Within HSE06-D3//r²SCAN+rVV10, CF on hydroxylated anatase TiO2(001) with 4.7 terminal OH per nm² (undissociated, 0.78 molecules/nm²) (remark: not checked against measurements; the program warned about an electronic state; a self-trapped state could be lower; the gap nearly closes, so it's sensitive to the cell and method; the real surface's reconstruction is left out; at best metastable, as a reacted form is lower in r2SCAN+rVV10; a bond of the surface opens) is found to have an E_ad (negative values indicate attraction to the surface) of -3.00 eV.
C on O's site next to Ti on Hf's site in monoclinic HfO2 (P21/c) (charge -1, spin 1/2, on the O site with 4 Hf at a mean 2.20 Å, about C1 symmetry) was studied in DD-PBE0 on HSE06 geometries (remark: this charge is never the stable one), where its integrated spin density summed over all C sites equals 0.70 electrons, its integrated spin density summed over all Hf sites equals 0.12 electrons, its integrated spin density summed over all O sites equals 0.21 electrons and its integrated spin density summed over all Ti sites equals -0.03 electrons.
Within G0W0@ωB97X-D3(BJ)//ωB97X-D3(BJ), gaseous GaCl3(OH2) (name: aquatrichlorogallium) is found to have a binding energy of occupied level 1 counted down from the HOMO, degenerate levels counted once of 11.6 eV.
Within r²SCAN, an extra Sn atom in phosphosilicate glass with one P to eight Si (charge +2, mean over cells' lowest sites) (remark: the glass is a bond-switching model) is found to have a Bader charge on the Sn atom of 1.55 e and a net spin moment of 0.0 μB.
The etch step HCl(g) → Cl (on 3 Au) + H (on 1 Au) (HCl breaking its H-Cl bond) on bare Au(111) (1.16 nm² cell) was studied in transition-state theory on r²SCAN+rVV10 (remark: not checked against measurements), where its log10 of the rate in s⁻¹ at which a free site reacts over the barrier with the gas at 1 Torr, 25 °C equals -1.5, its log10 of the rate in s⁻¹ at which a free site reacts over the barrier with the gas at 1 Torr, 250 °C equals 0.6, its log10 of the rate in s⁻¹ at which a free site reacts over the barrier with the gas at 1 Torr, 600 °C equals 1.8, its common logarithm of the elementary-step rate constant in s⁻¹ at 25 °C, referenced to the adsorbed state equals 3.2, its common logarithm of the elementary-step rate constant in s⁻¹ at 250 °C, referenced to the adsorbed state equals 6.8 and its common logarithm of the elementary-step rate constant in s⁻¹ at 600 °C, referenced to the adsorbed state equals 8.8.
the gas-phase protolysis TiFI3 + HF → TiF2I2 + HI was studied in ωB97M-V//ωB97X-D3(BJ) (remark: this method missed its lab check on activation energies), where its activation enthalpy at 298 K relative to the separated reactants on the singlet surface equals 29.4 kJ mol⁻¹.
initially bare Mo(100), after adsorbing 2.5 H per nm² (0.79 nm² cell) was studied in r²SCAN+rVV10 (remark: from a provisional projection; r2SCAN+rVV10's magnetism here may be an artefact), where its back-bond strength as mean ICOHP before modification, Mo–Mo bonds that stay intact at surface Mo bonding to 1 added H equals -2.18 eV and its mean ICOHP of remaining molybdenum–molybdenum back bonds after the modification at surface Mo attached to 1 added H equals -1.95 eV.
The band of the symmetric C-H stretch of CH3 bonded to N (one mode per cell) at the reacting site after the step O-H* + (O)2Hf(NEtMe)2* → (O)3Hf(NEtMe)* + HNEtMe (earlier: Hf(NEtMe)4 binds at O-H and loses NEtMe as HNEtMe, then the grafted group loses NEtMe as HNEtMe to another O-H) on amorphous SiO2 with 4.1 OH per nm² (1.5 nm² cell) was studied in GGA-PBEsol (remark: one small patch, and a learned potential made the glass; the product may have lower forms), where its average length of the stretching bonds equals 1.108 Å.
The reaction Hf-O + H2 → Hf-H + H-O of one molecule with one Hf-O bond in amorphous phase of La2Hf2O7 (lowest-lying among such bonds considered) was studied in PBE0-D3(BJ) on r²SCAN+rVV10 geometries (remark: the same calculation in r2SCAN+rVV10 missed its lab check on reaction energies; a learned potential made the glass; the search is unsure in glasses with a metal; the energy may include a settling of the glass), where its energy of the product minus that of the free molecule plus the empty glass equals -0.19 eV.
the reaction Ru(CH2CHCH2)2(cod)* + O* → Ru(CH2CHCH2)(CH2CHCH)(cod)* + OH* on Ru(0001) precovered with 7.5 O per nm² (1.59 nm² cell, cod: 1,5-cyclooctadiene) was studied in r²SCAN+rVV10//rev-vdW-DF2 (remark: the same calculation in rev-vdW-DF2 missed its lab check on clean surfaces' barriers; the clean surface's cell may differ in width), where its coverage-induced shift of the transition-state energy from its clean-surface value, both relative to the gas phase equals 1.04 eV.
An O atom (bonded to 1 In and 2 Ga at 1.81 to 2.09 Å) in amorphous In-Ga-Zn oxide (In:Ga:Zn = 1:4:1) (defect-free, quenched sample 5) was studied in r²SCAN with semicore states (remark: such values missed their lab check; a learned potential made the glass), where its ¹⁷O quadrupole coupling C_Q (eQV_zz/h) equals 5.18 MHz.
The reaction Ge-H* + ZnEt2 → Ge-Et* + ZnHEt (ligand's swap with surface hydrogen) on H-covered Ge(100)-(2×1) at 1 ML (one H per dimer atom) (A = 1.28 nm² per surface cell) was studied in RPBE//r²SCAN+rVV10 (remark: not checked against measurements), where its energy barrier measured from the adsorbed state equals 1.41 eV, its transition-state energy relative to the separated reactants equals 1.89 eV, its E_a,rev (from adsorbed products) equals 1.62 eV and its overall barrier height, largest energy difference between any state and a later, higher one, counting desorption equals 1.89 eV.
CoCp2 adsorbed on bare β-Ga2O3(010) (coverage 0.73 per nm², reacted: split into CoC5H5 (on O) and C5H5 (on Ga), 5 Co-C bonds opened) was studied in RPBE-D3//r²SCAN+rVV10 (remark: not checked against measurements; the surface is metastable, as it has a lower form; other products may be lower), where its energy change on reactive adsorption of the gas-phase molecule (negative if exothermic) equals -1.87 eV.
An O atom (bonded to 3 Ga; 3.23 Å from the defect) at interstitial H (charge +1; as a hydroxyl; nearest metals Ga at 2.4 Å, Ga at 2.5 Å, In at 2.7 Å, Ga at 2.9 Å and Ga at 3.0 Å) in a-In–Ga–Zn–O with cation ratio In:Ga:Zn = 2:3:1 was studied in r²SCAN (remark: such values missed their lab check; a learned potential made the glass), where its ¹⁷O quadrupole coupling C_Q (eQV_zz/h) equals 5.70 MHz and its asymmetry parameter of the nuclear quadrupole interaction equals 0.52.
WO2Cl2* → WO2Cl* + Cl* on I-precovered, Si-terminated tetragonal WSi2(112) (5.6 I/nm²) (in-plane cell area 1.24 nm²) was studied in RPBE//rev-vdW-DF2 (remark: the saddle has no imaginary mode on a rigid slab; the surface itself rearranges; counts from the reactant's rearranged layer; the top may be too high, as its layer is in a higher form than the reactant's; may include a further rebuilding of the surface), where its E_TS − E(gas-phase reactant) equals 1.99 eV and its coverage-induced shift of the transition-state energy from its clean-surface value, both relative to the gas phase equals 2.97 eV.
An S atom (in SH; bonded to H, and to Al of the surface; accepting an H bond from O) of reacted H2S (split into SH (on Al) and H (on O)) on hydroxylated α-Al2O3(1-102), with 4.1 terminal OH and 4.1 bridging OH per nm² (coverage 0.82 per nm²) was studied in HSE06 ΔSCF on r²SCAN+rVV10 geometries (remark: its lab check passed, but had no case like this; other products may be lower), where its binding energy E_b of the sulfur 2p3/2 level with respect to the vacuum level of the surface without adsorbates (calibrated to one measured line) equals 166.68 eV.
the reaction Ir(hfac)(CO)2(g) + 9/7 (CH3)3CNH2(g) → Ir(s) + 24/7 C2H2(g) + 9/7 HCN(g) + 4 CO(g) + 1/2 H2(g) + 6 HF(g) (hfac: hexafluoroacetylacetonate) was studied in RPBE//rev-vdW-DF2 (remark: this method missed its lab check, putting depositions too far uphill), where its electronic energy change of the reaction, ΔE equals 10.68 eV, its ΔG at 200 °C with each gas at 1 bar equals 0.00 eV, its ΔG at 300 °C with each gas at 1 bar equals -1.98 eV and its ΔG at 400 °C with each gas at 1 bar equals -3.97 eV.
Within PBEsol ΔSCF on r²SCAN+rVV10 geometries, a surface Ta atom (bonded to 5 N, and to O of the adsorbate; 0.3 Å below the adsorbate-free surface's top heavy atom) beside reacted MoOCl4 (split into Cl4Mo (on N and Ta) and O (on Ta)) on TaN(100) (cubic, clean, distorted) (θ = 0.65 nm⁻²) (remark: its lab check passed, but had no case like this; the thin slab distorts; the surface is metastable, as it has a lower form; the slab is probably too thin, so it may be 0.4 eV off; its calibration, in a metal, may not carry over; other products may be lower) is found to have a Ta 4f7/2 binding energy (referenced to the Fermi level, calibrated to one measured line) of 24.53 eV.
Within r²SCAN with semicore states, an O atom (bonded to 4 In at 2.18 to 2.30 Å) in a-In–Ga–Zn–O with cation ratio In:Ga:Zn = 5:1:3 (defect-free quenched configuration #5) (remark: such values missed their lab check; a learned potential made the glass) is found to have a ¹⁷O quadrupole coupling C_Q (eQV_zz/h) of 1.39 MHz.
Within ωB97M-V/SMD//B3LYP-D4, the first saddle point along the reaction coordinate for Si–O cleavage by OH⁻ in water (SiO2 modeled as a Si(OH)2F-OSiH3 cluster) (6 further explicit waters, etchant at 1 mol/L, associative path; at this point: Si-O forms) is found to have a Wiberg bond order between the central Si and the leaving O of 0.67, a central Si atomic charge (IAO) of 1.89 e, an intrinsic atomic orbital (IAO) charge of the departing oxygen of -1.03 e and a Si-O WBO (bond being formed) of 0.24.
a 4-atom Fe cluster on monolayer h-BN (unreacted with the surface) was studied in GGA-PBEsol (remark: the same calculation in r2SCAN+rVV10 missed its lab check; the flat form isn't level), where its energy change on going from the flat-lying to the heaped or upright form equals -0.02 eV.
Within B2GP-PLYP-D3(BJ)//ωB97X-D3(BJ), the gas-phase dissociation Hf(NiPr2)(OMe)3 → Hf(NiPr2)(OMe)2 + OCH3 (remark: not checked against measurements) is found to have a BDE at 0 K of 5.23 eV.
gaseous Sn(NMe2)2 (name: bis(dimethylamido)tin) was studied in binary-encounter-Bethe (BEB) theory on G0W0 levels//ωB97X-D3(BJ) (remark: not checked against measurements), where its Maxwellian-averaged ionization rate coefficient at an electron temperature of 2 eV equals 1.2e-15 m³/s, its Maxwellian-averaged ionization rate coefficient at an electron temperature of 3 eV equals 7.1e-15 m³/s, its Maxwellian-averaged ionization rate coefficient at an electron temperature of 5 eV equals 3.8e-14 m³/s and its Maxwellian-averaged ionization rate coefficient at an electron temperature of 10 eV equals 1.7e-13 m³/s.
A freestanding [2-1-10]-oriented nanowire, 0.98 nm in diameter, of trigonal Al3Pt2 (P-3m1) (20-atom Al12Pt8 repeat unit) was studied in PBEsol on rescaled r²SCAN geometries (remark: this method missed its lab check on elements' work functions; partly reconstructed from the ideal cut), where its electron work function equals 4.31 eV.